Computed values

At the r2SCAN+rVV10 level, BiCuP2Se6 [R-3, No. 148] shows an ab-plane hole mass of 1.8 m₀.
At the DFT-r2SCAN level, β-RuTa shows a mean Ru spin moment together with the spin it induces in its surroundings of 0.53 μB.